Computed values

Task: estimate the HSE06 on r2SCAN geometries result for a Ga atom (with a share of the trapped electrons; neighbours O at 1.87, 1.90 and 1.92 Å; nearest metal In at 2.64 Å; 1.58 Å from the defect) at an O vacancy (charge 0; the missing O was bonded to 1 In and 2 Ga; nearest metals Ga at 1.6 Å, In at 1.7 Å, Ga at 2.5 Å, Zn at 3.0 Å and Ga at 3.5 Å) in a-InGaZnO₄ (low density, 5.53 g/cc) (remark: such values missed their lab check; a learned potential made the glass).
Answer: ⁷¹Ga quadrupolar coupling constant C_Q -16.0 MHz and η_Q 0.72